First-principles data

GGA-PBEsol run on PtGeTe(001) slab (P2₁3), 9.4 Å thick film finished: VBM depth below vacuum = 4.78 eV
rVV10 run on Zr₂Sn₂S₇Se (Pm), two-dimensional structure, 2-layer (remark: doubtful: the gap is so narrow that the bands may be inverted) finished: directionally averaged hole effective mass (harmonic mean) = 0.516 m_e